Computed values

PET-OMat-S (machine-learned potential) gives FeIn5Y in P4/mmm (remark: not the ground state; without LO-TO splitting) a top optical phonon of 196 cm-1.
WC predicts that NiPRh in P4/nmm has a density of states within about 0.2 eV of the Fermi level of 0.134 states/eV per atom.
OFR2 gives Al4In2LuY in P4/mmm a volume of 20 Å³/atom.
MACE-MPA-0 (machine-learned potential) predicts that Co3Ni4RuSi4 in P-1 (+1% biaxial strain in the (100) plane) has an energy relative to the unstrained cell of 2.197 meV/atom and a mean in-plane stress, positive in tension of 3.106 GPa.
LDA predicts that Cd2PSb3Si2 in C2 (remark: doubtful: it includes the strain energy of another functional's geometry) has an energy of formation of 0.0 eV/atom.
HSE06 gives Fe8MnNi3 in Pmmm a net moment of 2.6 μB/atom.
r²SCAN+SOC predicts that MoPt3 in Pm-3m has a net moment of 0.5 μB/atom.
PBEsol+DMFT predicts that Al5TiZn2 in C2/m (-2% biaxial strain in the (010) plane) has a theoretical band gap of 0.0 eV.